Calculations on the (0001) surface of trigonal Zn6RuCa2 [P-3m1] (film thickness 17.4 Å) with HSE06 hybrid DFT yield an electron work function of 3.59 eV.

With r2SCAN meta-GGA, we obtain for a thin (11-20)-oriented layer of Cu2RhBa (around 8 Å in thickness, indices relative to the ordered structure's axes, outermost Cu exchanged for Ni) (remark: doubtful) an electron work function of 3.13 eV.

With DFT (PBEsol), we obtain for the (11-20) surface of trigonal WTaTi [P3m1] (film thickness 6.8 Å) an electron work function of 4.77 eV.

Calculations on a (10-10) film of Fe3Sn (about 9 Å thick) with DFT (PBEsol) yield an electron work function of 4.63 eV.